hexagonal LaAgO2 in P6_3/mmc (at 5 GPa) was studied in BLYP, where its lowest q = 0 optical phonon frequency ν_opt (minus sign if imaginary) equals 21.28 1/cm, its average high-frequency dielectric constant equals 4.615, its direction-averaged n(0) equals 2.148 and its ne − no equals -0.019. hexagonal PtBi in P6_3/mmc (on the lattice of MnBi) was studied in GGA-PBEsol, where its lowest q = 0 optical phonon frequency ν_opt (minus sign if imaginary) equals 82.06 1/cm. Ga2CO in P3m1 was studied in GGA-PBE, where its lowest q = 0 optical phonon frequency ν_opt (minus sign if imaginary) equals 111.8 1/cm. 4H-ZnS in P6_3mc was studied in Stillinger-Weber (force field), where its lowest q = 0 optical phonon frequency ν_opt (minus sign if imaginary) equals 56.88 1/cm. wurtzite AlP in P6_3mc was studied in r²SCAN, where its lowest q = 0 optical phonon frequency ν_opt (minus sign if imaginary) equals 111.7 1/cm and its average high-frequency dielectric constant equals 7.378. As measured, AlP (cubic, F-43m) has an electronic permittivity of 7.4. Within r²SCAN, monoclinic ordered GaP0.25As0.75 in Cm is found to have a lowest q = 0 optical phonon frequency ν_opt (minus sign if imaginary) of 61.99 1/cm. Within Tersoff (force field), trigonal ordered Ge0.625Si0.375 in P3m1 is found to have a lowest q = 0 optical phonon frequency ν_opt (minus sign if imaginary) of 79.32 1/cm. orthorhombic TiSiO4 in Cmmm was studied in rigid-ion Morse (force field), where its lowest q = 0 optical phonon frequency ν_opt (minus sign if imaginary) equals 37.96 1/cm. Within PET-OMAD-S (machine-learned potential), trigonal AuCuSn2 in P-3m1 is found to have a lowest q = 0 optical phonon frequency ν_opt (minus sign if imaginary) of 81.33 1/cm. orthorhombic ordered Hg0.25Cd0.75S0.5Se0.5 in Pmm2 was studied in PBEsol+D3(BJ), where its lowest q = 0 optical phonon frequency ν_opt (minus sign if imaginary) equals 11.61 1/cm. tetragonal VF2 in P4_2/mnm (+1% biaxial strain in the (001) plane, other dimensions held) was studied in PBE+U, where its lowest q = 0 optical phonon frequency ν_opt (minus sign if imaginary) equals 80.51 1/cm. Within r²SCAN, 2H-SiC is found to have a lowest q = 0 optical phonon frequency ν_opt (minus sign if imaginary) of 271.3 1/cm. SrPbSc4O8 in Amm2 was studied in MACE-MPA-0 (machine-learned potential), where its lowest q = 0 optical phonon frequency ν_opt (minus sign if imaginary) equals 40.73 1/cm. Within SevenNet-0 (machine-learned potential), tetragonal La2MoFeSi2 in P-4m2 is found to have a lowest q = 0 optical phonon frequency ν_opt (minus sign if imaginary) of 75.16 1/cm. Within GFN1-xTB (tight binding), Nb2SSe3 in P-3m1 is found to have a lowest q = 0 optical phonon frequency ν_opt (minus sign if imaginary) of -35.33 1/cm. NaCuSe in P4/nmm (+1.6% biaxial strain in the (110) plane) was studied in PET-MAD-S 1.6+D3(BJ) (machine-learned potential), where its lowest q = 0 optical phonon frequency ν_opt (minus sign if imaginary) equals 63.59 1/cm.